When Hg2SeTe in R3m (6 GPa) is calculated with PBE+D3 (remark: without LO-TO splitting), the highest optical phonon frequency at Γ is 192 cm^-1. When InScAl2O6 in P21/c is calculated with SevenNet-0+D3(BJ) (machine-learned potential) (remark: without LO-TO splitting), the highest optical phonon frequency at Γ is 781 cm^-1. We ran GGA-PBE on cubic KTaO3 (remark: without LO-TO splitting) and found that its highest optical phonon frequency at Γ is 510 cm^-1. When it is measured, the highest zone-centre phonon is 838 cm⁻¹ (cubic perovskite, 295 K, infrared reflectance). We ran PET-OMat-S (machine-learned potential) on Si3C2Ge in Pmm2 (remark: without LO-TO splitting) and found that its highest optical phonon frequency at Γ is 756 cm^-1. When a 2D sheet of MoS2 is calculated with revPBE+SOC (remark: without LO-TO splitting), the highest optical phonon frequency at Γ is 453 cm^-1. We ran MACE-MPA-0 (machine-learned potential) on Nb3TiO8 in P-43m (remark: without LO-TO splitting) and found that its highest optical phonon frequency at Γ is 616 cm^-1. When ScIn2GaN4 in Cm (keeping the AlIn2GaN4 lattice) is calculated with GGA-PBE (remark: without LO-TO splitting), the highest optical phonon frequency at Γ is 670 cm^-1. We ran SevenNet-0 (machine-learned potential) on TaW3C2 in P63/mmc (remark: without LO-TO splitting) and found that its highest optical phonon frequency at Γ is 596 cm^-1.